Task: estimate the r2SCAN meta-GGA result for C3 Mn4 Sc2 Zn3 (C2/c, #15).
Answer: electronic DOS at the Fermi energy 0.60 per eV per atom

Task: estimate the r2SCAN meta-GGA result for As1 Pd1 Zr1 (P-62m, #189).
Answer: site-resolved magnetic moment (Zr) 0.13 μ_B and site-resolved magnetic moment (Pd) 0.04 μ_B

Q: What does r2SCAN meta-GGA give for As2 Ge2 Hf1 Zr1 (P4mm, #99)?
A: The elastic tensor component C11 is 228 GPa, the elastic tensor component C12 is 70.8 GPa, the elastic tensor component C13 is 61.5 GPa, the elastic tensor component C33 is 234 GPa, the elastic tensor component C44 is 45.2 GPa and the elastic tensor component C66 is 120 GPa.

Q: What does r2SCAN meta-GGA give for Pt2Zn3 (Fdd2)?
A: The CIELAB lightness L* is 77, the CIELAB a* (+ red, − green) is 4, the CIELAB b* is 6 and the CIELAB chroma C* is 8.

Q: What does r²SCAN+U give for NiGeTaO6 (P42nm)?
A: The site-resolved magnetic moment (Ni) is 1.10 μ_B.

Q: What does r2SCAN meta-GGA give for Hf2 In1 Ru1 (P4/mmm, #123)?
A: The average QTAIM atomic volume of Hf is 15.5 Å³, the average QTAIM atomic volume of Ru is 21.3 Å³ and the average QTAIM atomic volume of In is 25.6 Å³.

Task: estimate the r²SCAN+U result for Na2PbCuF6 (P21/c).
Answer: E_hull 65 meV/atom, D_calc 5.12 g/cm^3 and SOC-corrected formation energy -2.448 eV per atom

Q: What does r2SCAN meta-GGA give for Hf6 Sb2 Sn1 (P-62m, #189)?
A: The d_NN(Hf–Sn) is 2.78 angstrom and the d_NN(Hf–Sb) is 2.86 angstrom.